{"formula": "monoclinic BiCd2In2SbSe2", "sg": "Pm", "case": "2/2 superlattice", "xc": "r²SCAN", "average distance from Sb to its 4 nearest neighbors [Å]": 2.793, "average distance from Bi to its 4 nearest neighbors [Å]": 2.855}
{"formula": "orthorhombic AsGeMgSb", "sg": "I212121", "case": "3/3 superlattice", "xc": "HSE", "average distance from Sb to its 4 nearest neighbors [Å]": 2.704}